Computed values

SevenNet-l3i5 (machine-learned potential) gives MgZnPI (Pc, No. 7) (2 + 2 superlattice) a shear modulus (Hill average) of 11.94 GPa and a Young's modulus (Hill average) of 31.32 GPa.

PBE predicts that RuPtNi2Ge4 (Pm, No. 6) has a density of states within about 0.4 eV of the Fermi level of 0.348 states/eV per atom.